amorphous Ga-Zn oxide (Ga:Zn = 5:1), O atom (neighbours Ga at 1.79 Å (which has 4 O), Ga at 1.81 Å (5 O); 2.86 Å from the defect) at an O vacancy holding one H (charge -1; as H on metal; the missing O was bonded to 3 Ga; nearest metals Ga at 1.5 Å, Ga at 1.7 Å, Ga at 2.1 Å, Ga at 3.2 Å and Ga at 3.4 Å) / r²SCAN (remark: not checked against measurements; a learned potential made the glass; metals trap two of the electrons, and in HSE06 such forms are almost never as stable as charge +1; without the cell's charged background, about 0.2 eV higher per unit of positive charge; with the core hole its sign may differ) / initial-state contribution to the O 1s binding energy shift from the average over O atoms in the defect-free film -1.01 eV / initial-state chemical shift of the O 1s XPS binding energy from the same atom's defect-free value -1.04 eV
CaTiO$_{3}$ perovskite, (001)-oriented film under 0% biaxial strain, Pnma phase / r2SCAN+rVV10 (remark: not checked against measurements) / strain energy with respect to the stress-free structure 0.0 meV per formula unit / avg. in-plane stress (tensile +, compressive −) 0.2 GPa
SnF$_{4}$ surface with (001) orientation, reaction Sn* + 4 F* + 4 CH4(g) → Sn vacancy + Sn(CH3)4(g) + 4 HF(g) at a top Sn atom (originally bonded to 6 F), cell area 1.65 nm² / rev-vdW-DF2//r2SCAN+rVV10 (remark: r2SCAN+rVV10 missed its lab check on which materials etch) / overall reaction energy per atom removed 6.31 eV
wurtzite Al$_{0.75}$Sc$_{0.25}$N co-doped with Zn (4.17% of cation sites) and Zr (4.17% of cation sites), σ = 0, single SQS configuration, Al$_{32}$Sc$_{12}$Zr$_{2}$Zn$_{2}$N$_{48}$ / LDA (remark: not checked against measurements) / lattice parameter a 3.232 angstrom / c lattice parameter 4.948 angstrom
aqueous [GaF(H2O)5]²⁺, octahedral, singlet / B3LYP-D4/C-PCM with no outer waters / bond distance between Ga and F 1.827 angstrom / shortest bond distance between gallium and an aqua ligand 2.013 angstrom / max. gallium–water bond length r(Ga–O$_{w}$) 2.027 angstrom
wurtzite Al$_{0.67}$Sc$_{0.33}$N co-doped with Zn (2.08% of cation sites) and Ti (2.08% of cation sites), stress-free, Al$_{30}$Sc$_{16}$TiZnN$_{48}$ SQS supercell, one configuration, monodomain / LDA (remark: the same calculation in r2SCAN+rVV10 missed its lab check) / piezoelectric tensor component d$_{33}$ 38.7 pm/V / piezoelectric tensor component d$_{31}$ -13.5 pm/V / piezoelectric tensor component d$_{15}$ -2.5 pm/V / effective piezoelectric coefficient d33,f of a clamped film along c 17.15 pm/V
reaction SiClCH3* → CH3* + SiCl* on Si-terminated MnP-type RhSi(011) (axes b < a < c) / harmonic transition-state theory on r2SCAN+rVV10//rev-vdW-DF2 (remark: the same calculation in rev-vdW-DF2 missed its lab check on barriers) / log10 k$_{fwd}$ (s⁻¹) at 200 °C 2.7 / log10 k$_{fwd}$ (s⁻¹) at 300 °C 4.5 / log10 k$_{fwd}$ (s⁻¹) at 400 °C 5.8 / log10 of the site-normalized backward rate constant in s⁻¹ at unit coverages, 300 °C 5.0
rhombohedral ZnInGaO$_{4}$ (indium gallium zinc oxide) [#160], substitutional La impurity at the Ga site (LaGa) / r2SCAN with HSE06 band edges + a polaron self-interaction correction (remark: less sure for a partly filled d or f shell; the host's gap may be too narrow) / (+/0) thermodynamic transition level above the valence band edge 0.44 eV / (+/0) thermodynamic transition level below the conduction band edge 2.59 eV
wurtzite GaN [P63mc], Ce on Ga's site, with the pure elements as reservoirs / HSE (remark: a hybrid suits this metal reservoir poorly; not checked against measurements) / ΔH$_{f}$ (E$_{F}$ = E$_{VBM}$ + E$_{g}$/2) -0.79 eV / most stable charge state with the Fermi level at midgap 1 e / E$_{f}$(q = +1, E$_{F}$ = E$_{VBM}$) -2.40 eV / E$_{f}$(q = 0, E$_{F}$ = E$_{VBM}$) -0.39 eV
clean Pt(111), reaction Mo(cht)(CO)3 → Mo(cht)(CO)2* + CO* (Mo(cht)(CO)3 = tricarbonyl(cycloheptatriene)molybdenum), supercell area of 1.07 nm² / rev-vdW-DF2//r2SCAN+rVV10 (remark: r2SCAN+rVV10 missed its lab check on barriers; its electronic state is in doubt) / energy of the transition state with respect to the separated reactants -2.93 eV
gas-phase reaction ZrBr(NMe2)3 → Zr(NMe2)3 + Br / PBE0-D3(BJ) (remark: not checked against measurements) / bond dissociation enthalpy at 298 K 457.5 kJ mol⁻¹ / ΔS$_{rxn}$ at 298 K and 1 bar 137 J/(mol K)
Sn-doped m-ZrO$_{2}$ (space group P21/c), 6.25 cat.% Sn, with uncompensated O vacancies at 1.56% of O sites, σ = 0, single SQS configuration, Zr$_{30}$Sn$_{2}$O$_{63}$ / r2SCAN+rVV10 (remark: not checked against measurements) / energy relative to the polar orthorhombic Pca2_1 phase -22.9 meV per formula unit